DFT results

When the CaIr2Sn2(110) surface (P4/nmm, no. 129) (6.5 Å film) is calculated with SCAN+rVV10 (remark: doubtful: it includes the strain energy of another functional's geometry), the surface energy σ is 1.3 J/m².

We ran PBEsol on the Nb2W4Mo3(0001) surface (P-3m1, no. 164) (8.2 Å film) and found that its surface energy σ is 3.4 J/m².

When the (001) surface of Ti3VC3 (Cmcm) (10.8 Å film) is calculated with r2SCAN, the surface energy σ is 1.8 J/m².

When the FePtCu2(110) surface (P4mm, no. 99) (9.5 Å film) is calculated with PBEsol, the surface energy σ is 2.1 J/m².